DFT results

Within r2SCAN+rVV10, GaN with 8.33% cation-site Sb doping in the layered-hexagonal (h-BN-type) phase, layers held planar (fully relaxed, single Ga$_{44}$Sb$_{4}$N$_{48}$ SQS) (remark: not checked against measurements) is found to have an energy above the wurtzite phase of 479.7 meV per formula unit.
rocksalt-structured ZnO with substitutional Cd at a cation fraction of 4.17% (fully relaxed, single Zn$_{46}$Cd$_{2}$O$_{48}$ SQS) was studied in HSE06 on r2SCAN+rVV10 geometries (remark: the same calculation in r2SCAN+rVV10 missed its lab check), where its energy above the wurtzite phase equals 261.9 meV per formula unit.
Within LDA, rocksalt-structured AlN with substitutional Sc at a cation fraction of 41.7% (fully relaxed, single Al$_{28}$Sc$_{20}$N$_{48}$ SQS) (remark: the same calculation in r2SCAN+rVV10 missed its lab check) is found to have an energy above the wurtzite phase of -119.2 meV per formula unit.
h-BN-like GaN with 18.8% Hf and 6.25% compensating vacancies on the cation sublattice, constrained to be planar (fully relaxed, single Ga$_{36}$Hf$_{9}$N$_{48}$ SQS) was studied in LDA (remark: not checked against measurements), where its energy above the wurtzite phase equals 222.1 meV per formula unit.
Within r2SCAN+rVV10, Al$_{0.67}$Sc$_{0.33}$N with 16.7% cation-site Gd doping in the layered-hexagonal (h-BN-type) phase, layers held planar (fully relaxed, single Al$_{24}$Sc$_{16}$Gd$_{8}$N$_{48}$ SQS) (remark: not checked against measurements) is found to have an energy above the wurtzite phase of 111.8 meV per formula unit.
Within r²SCAN, gadolinium-doped zinc blende Al$_{0.83}$Sc$_{0.17}$N, 2.08 at.% on the cation sublattice (fully relaxed, single Al$_{39}$Sc$_{8}$GdN$_{48}$ SQS) (remark: not checked against measurements) is found to have an energy above the wurtzite phase of 75.3 meV per formula unit.
rocksalt-structured GaN with substitutional Lu at a cation fraction of 41.7% (fully relaxed, single Ga$_{28}$Lu$_{20}$N$_{48}$ SQS) was studied in LDA (remark: the same calculation in r2SCAN+rVV10 missed its lab check), where its energy above the wurtzite phase equals 281.6 meV per formula unit.
scandium-doped zinc blende GaN, 20.8 at.% on the cation sublattice (fully relaxed, single Ga$_{38}$Sc$_{10}$N$_{48}$ SQS) was studied in r2SCAN+rVV10 (remark: not checked against measurements), where its energy above the wurtzite phase equals 43.3 meV per formula unit.
rocksalt-structured GaN with substitutional Er at a cation fraction of 41.7% (fully relaxed, single Ga$_{28}$Er$_{20}$N$_{48}$ SQS) was studied in r2SCAN+rVV10 (remark: this method missed its lab check), where its energy above the wurtzite phase equals 300.7 meV per formula unit.
rock salt GaN with Zn on 16.7% of the cation sites and Hf on 16.7% of the cation sites (stress-free, one quasi-random Ga32Zn8Hf8N48 cell) was studied in HSE06 on r2SCAN+rVV10 geometries (remark: the same calculation in r2SCAN+rVV10 missed its lab check), where its energy above the wurtzite phase equals 573.3 meV per formula unit.
Within PBEsol, rocksalt-structured AlN with substitutional Y at a cation fraction of 8.33% (fully relaxed, single Al$_{44}$Y$_{4}$N$_{48}$ SQS) (remark: the same calculation in r2SCAN+rVV10 missed its lab check) is found to have an energy above the wurtzite phase of 263.8 meV per formula unit.
Al$_{0.67}$Sc$_{0.33}$N with 16.7% cation-site B doping in the layered-hexagonal (h-BN-type) phase, layers held planar (fully relaxed, single Al$_{24}$Sc$_{16}$B$_{8}$N$_{48}$ SQS) was studied in r2SCAN+rVV10 (remark: not checked against measurements), where its energy above the wurtzite phase equals 188.5 meV per formula unit.